With r2SCAN+rVV10, we obtain for zinc- and tantalum-codoped wurtzite AlN, with 8.33% and 4.17% of cation sites occupied, respectively (fully relaxed Al₄₂Zn₄Ta₂N₄₈ supercell, one special quasi-random structure) a mean Bader charge of Al of 2.50 e, a mean Bader charge of Zn of 1.10 e, a mean Bader charge of Ta of 2.51 e and a mean Bader charge of N of -2.38 e.